{"formula": "MgCu2-type CaAl2", "xc": "PBEsol", "λ⟨ω²⟩ [meV²]": 220, "logarithmically averaged phonon energy ħω_log [meV]": 24.0}
{"formula": "rhombohedral Sc2N", "sg": "R-3m, rhombohedral", "xc": "PBEsol", "λ⟨ω²⟩ [meV²]": 471, "logarithmically averaged phonon energy ħω_log [meV]": 33.5}
{"formula": "L10 PtHg", "xc": "PBEsol", "λ⟨ω²⟩ [meV²]": 15, "logarithmically averaged phonon energy ħω_log [meV]": 8.5, "superconducting thermodynamic critical field B_c at T = 0 K [mT]": 0}
{"formula": "La2AsI2", "sg": "P-3m1", "xc": "PBEsol", "λ⟨ω²⟩ [meV²]": 42, "logarithmically averaged phonon energy ħω_log [meV]": 11.7}
{"formula": "Ca2GaSn", "sg": "Amm2", "xc": "PBEsol", "λ⟨ω²⟩ [meV²]": 46, "logarithmically averaged phonon energy ħω_log [meV]": 12.4}
{"formula": "cubic Sc3TlN", "sg": "Pm-3m, cubic", "xc": "PBEsol", "λ⟨ω²⟩ [meV²]": 206, "logarithmically averaged phonon energy ħω_log [meV]": 29.9}
{"formula": "rocksalt LaSe", "sg": "Fm-3m, cubic", "xc": "PBEsol", "λ⟨ω²⟩ [meV²]": 70, "logarithmically averaged phonon energy ħω_log [meV]": 12.2}
{"formula": "hexagonal Ac3Pt5", "sg": "P-62m, hexagonal", "xc": "PBEsol", "λ⟨ω²⟩ [meV²]": 24, "logarithmically averaged phonon energy ħω_log [meV]": 8.1}
{"formula": "epsilon-HfH2", "sg": "I4/mmm, tetragonal", "xc": "PBEsol", "λ⟨ω²⟩ [meV²]": 796, "logarithmically averaged phonon energy ħω_log [meV]": 16.4}